TASK gives Bi2GaSbTe6 [Pm] (remark: doubtful: the gap is so narrow that the bands may be crossed or inverted) a calculated energy gap of 0.14 eV.
PBEsol gives Ba3SnTe4 [Pmm2] (remark: without LO-TO splitting) a highest optical phonon frequency at Γ of 127 1/cm.
optB88-vdW gives the magnesium molybdenum nitride MgMoN2 [P63/mmc] (ε_biax = +3% in the (0001) plane) (remark: doubtful: the gap is so narrow that the bands may be inverted) an electron effective mass of 0.56 mₑ.
TASK gives the Zr-Mn-Pd compound ZrMn2Pd9 [P4/mmm] a density of states within about 0.4 eV of the Fermi energy of 0.609 states/eV per atom, a spin polarization near the Fermi level of -5.49 % and a largest single-site spin moment (m_max) of 4.280 μ_B.
PBEsol predicts that the silver copper aluminum sulfide AgCuAl2S4 [I-42m] (ε_biax = +1% in the (001) plane) has an average volume per atom of 19.4 Å^3/atom.
HSE06 predicts that Ga2SbAs [P-6m2] has a calculated energy gap of 0.00 eV. Experiment gives GaAs0.5Sb0.5 (alloy, F-43m) a band gap of 0.81 eV.
PBEsol predicts that Ca4SbBr5 [C2/m] (uniaxial [010] strain of -1.5%) has a hole effective mass mh* harmonically averaged over directions of 0.461 mₑ, a strain energy of 0.907 meV atom⁻¹ and an applied uniaxial stress (σ > 0 for tension) of -0.600 GPa.
vdW-DF-cx gives Sr2CoWO6 [Fm-3m] a net magnetic moment μ of 0.30 μB per atom.
PBEsol gives the Ta-Ni-Al compound TaNi4Al5 [P4/mmm] a density of states within about 0.2 eV of the Fermi energy of 0.398 states/eV per atom.
MACE-MPA-0 (machine-learned potential) gives the magnesium tin oxide Mg4SnO5 [I4] (remark: without LO-TO splitting) a highest optical phonon frequency at Γ of 510 1/cm.
PBEsol gives Li2AgAuAs4 [P1] a density ρ of 6.567 g/cm^3, a mean nearest-neighbour distance of 2.521 angstrom, a lattice parameter a of 5.635 angstrom, a cell parameter along the b axis of 5.904 angstrom, a lattice parameter c of 5.940 angstrom and an As-site bond distance averaged over the first neighbor shell of 2.543 angstrom.
HSE06 predicts that the W-Mo compound W2Mo [Cmcm] ((001) biaxial strain, ε∥ = +2.4%, ε⊥ = 0) has a calculated energy gap of 0.00 eV.
HSE06 predicts that ZrCoGe [Pnma] (+0.5% biaxial strain in the (001) plane) has a density of states within about 0.4 eV of the Fermi energy of 0.458 states/eV per atom, a strain energy of 0.639 meV atom⁻¹ and an average in-plane stress (tensile positive) of 1.418 GPa.
SevenNet-l3i5 (machine-learned potential) predicts that Ta4CoRh [F-43m] (remark: not the ground state; without LO-TO splitting) has a highest optical phonon frequency at Γ of 255 1/cm.
PBEsol predicts that the lead yttrium telluride Pb3YTe4 [Cmmm] has a K0 of 44 GPa.
MS-PBEl predicts that ZrMn6AlIn3Sn2 [P-6m2] ((0001)-layered antiferromagnetic order) (remark: doubtful: it includes the strain energy of another functional's geometry) has an energy relative to the FM-initialized state of 20.70 meV per Mn atom.